Computed values

formula; symmetry; case; method; remark; result; lab value
ordered GaP₀.₈As₀.₂; #119; -; GFN1-xTB (tight binding); -; incompressibility 67 GPa; -
Pb6SeTe5; P-3m1; +2% uniaxial strain along [11-20], other dimensions held; r²SCAN; doubtful; CBM effective mass 0.18 m0; -
HfCa₄N₄; #2; +2% biaxial strain in the (100) plane; r²SCAN; -; atomic volume 17.3 Å³ per atom; -
AlLaO₃; #156; -; GGA-PBEsol; -; formation energy from the elements -2.86 eV per atom; AlLaO3 (perovskite, R-3c): formation enthalpy -1801.6 kJ/mol (298 K)
Zn₄As₃; #166; -; PET-OMat-S (machine-learned potential); doubtful: it relaxed to a cell whose proportions differ from the given one's by over 8%; atomic volume 18.6 Å³ per atom; -
CuInGeS4; I-4; +2.4% biaxial strain in the (001) plane; GGA-PBE; -; "a-axis lattice constant 5.764 angstrom; c 9.946 angstrom; D_calc 3.811 g/cm^3; mean distance to the closest neighbouring atom 2.310 angstrom; distance from indium to the closest atom in its first coordination shell 2.523 angstrom; maximum first-shell In–neighbour separation r_max 2.523 angstrom"; unstrained CuInGeS4 (tetragonal): density 4.0777 g/cm³ (calculated from lattice parameters, X-ray)
InNaO₂; #166; +0.8% biaxial strain in the (0001) plane; GGA-PBE; -; CBM effective mass 0.26 m0; -
Ru2GeO; P-6m2; -; r2SCAN+rVV10; -; density of states N(E) averaged over approximately E_F ± 0.2 eV 0.978 states/eV per atom; -